Calculated properties

## InAl₅P₄Sb₂ (space group P1), Si substitutional on P (site 2 of 4), sublattice concentration 1/12
PBEsol results
substitutional energy: 1.53 eV

## CaTi2O4 (space group Cmcm), Fe substituting for Ca, 1 in 6
HSE12 results
net spin magnetic moment per cell: 4 μB
largest on-site spin moment: 3.608 μB

## ordered InSe₀.₈₇₅S₀.₁₂₅ (space group P3m1), neutral vacant Se site (site 2 of 7), supercell of 48 atoms
RS-DDH results
calculated largest energy gap near the Fermi level: 1.062 eV
calculated highest occupied to lowest unoccupied eigenvalue gap: 1.062 eV

## RhGeTe (space group Pbca)
PBEsol results
ΔHf: -0.53 eV/atom

## TiCoGeSi (space group Pmn2₁), (1 0 0) slab, 7.6 Å slab
r2SCAN+rVV10 results
DOS near EF (about ±0.2 eV): 0.685 states/eV per atom

## Pb₃SnS₂Se₂ (space group Cmmm), neutral vacant Se site, 32-site supercell, all Δμ = 0 relative to the elemental phases
AM05 results
E_form: 2.15 eV

## La₂Y₃ (space group R-3m), (0001) slab, 14.5 Å slab
HSE06 results
work function: 3.44 eV

## TiRuRhZn (space group P4mm), (110) surface, 8.6 Å film
rev-vdW-DF2 results
remark: doubtful: it includes the strain energy of another functional's geometry
E_surf: 2.31 J/m2

## FeCo3 (space group R-3m), (11-20) surface, 4.9 Å film
HSE06 results
remark: doubtful: it includes the strain energy of another functional's geometry
E_surf: 2.22 J/m2

## AgSn4 (space group P4/nbm), (101) surface, 6.6 Å film
r2SCAN results
E_surf: 0.43 J/m2

## NbMo₄Pt₂Cu (space group P-4m2), neutral Nb on the Pt site, supercell of 32 atoms
HSEsol results
DOS near EF (about ±0.4 eV): 0.570 states/eV per atom

## ScHf₅C₆, (010) slab, around 10 Å thick, {110} surface in the parent cubic setting, substitutional Ta on the outermost Hf sites
HSE06 results
work function: 4.49 eV